Task: estimate the SCAN+rVV10 result for a neutral B vacancy in NbBSe (R-3m) (24-atom cell).
Answer: density of states within about 0.4 eV of the Fermi level 0.283 states/eV per atom